First-principles data

| Compound | Symmetry | Theory | Crystallographic density Dx [g cm⁻³] | Mean nearest-neighbor separation [Å] | a-axis lattice constant [Å] | Unit-cell parameter b [Å] | c-axis length [Å] | Average of the 4 shortest interatomic distances from the Be site [Å] |
|---|---|---|---|---|---|---|---|---|
| Cd2BeS2Se | #44 | DFT (r2SCAN) | 4.684 | 2.280 | 3.946 | 11.77 | 5.754 | 2.209 |